First-principles data

Calculations on the (010) surface of Fe$_{2}$P$_{2}$O$_{7}$ (ferrous pyrophosphate) in C2/m, no. 12 (thickness t = 11.9 Å) with DFT-HSE06 (remark: doubtful: the cells may differ in a second way, such as a distortion that only some of them made, so their differences needn't come from the stated change) yield a VBM depth below vacuum of 5.66 eV.